Computed values

[r2SCAN] Ba2IrPtZn6 (space group Fm-3m, No. 225), (100) facet, top layer half a plane of Ba2Zn2, then IrPtZn4: surface energy = 1.03 J/m^2
[r2SCAN+rVV10] As2SO6 (space group P21212): d_NN(S–O) = 1.45 Å, d_NN(As–O) = 1.76 Å
[r2SCAN] Pd3Te2 (space group R32, No. 155), (01-12) facet, top layer half a plane of Pd, then Pd and Te: γ_avg = 0.62 J/m^2, mean tensile surface stress averaged over in-plane directions = 0.8 N/m
[r2SCAN with HSE06 band edges] PbB4O7 (space group Pmn21, No. 31), Be at the B position, 4b site (0.25, 0.82, 0.97), under growth conditions most favorable to the defect (remark: further charges may be stable): defect formation energy at mid-gap = -0.79 eV
[r2SCAN] ErMn2Si2 (space group I4/mmm, No. 139), (103) facet, top layer Mn, then Si: outward displacement of the outermost Mn atoms relative to the slab centre = -0.07 Å
[r2SCAN with HSE06 band edges] MgBeSi2P4 (space group I-4, No. 82), Al at the Be position, at the defect's most favorable μ limit: energy of formation for net charge +1 with the electron chemical potential at the VBM = -1.41 eV, energy of formation for net charge 0 with the electron chemical potential at the VBM = 0.52 eV
[r2SCAN] Dy2MgGe2 (space group P4/mbm), (100) surface, ending in half a plane of Mg over Ge: outward displacement of the outermost Mg atoms relative to the slab centre = -0.09 Å
[r2SCAN+rVV10] Pt3AlO8 (space group R-3m, No. 166): μ_0M = 0.085 T, P(E_F) = -88 %
[r2SCAN+rVV10] BaSrNiGa (space group R3m, No. 160): computed E_g (1L) = 0.00 eV
[r2SCAN] VO2(B), (001) facet, top layer O, then V: atom-projected moment m of the V atoms closest to the surface = 0.26 μB
[r2SCAN] Zr4GeN2 (space group Cmcm), (130) surface, ending in Ge over Zr: outward displacement of the outermost Ge atoms relative to the slab centre = 0.22 Å
[r2SCAN] delta′-Ti2N (space group I41/amd, No. 141), (101) facet, top layer Ti, then TiN: outward displacement of the outermost Ti atoms relative to the slab centre = -0.12 Å